DFT results

Task: estimate the r2SCAN result for RbIrF₄ (space group C2/c, no. 15).
Answer: magnetic moment per atom 0.0 μB/atom